Ir, thin (001)-oriented layer, thickness of about 10 Å, with substitution of the outermost Ir by Co / vdW-DF / magnetic moment per atom 0.81 Bohr magnetons per atom